BrCl2OTa in C2/m, monoclinic | r2SCAN+rVV10 | cell volume per atom: 23.6 Å³ per atom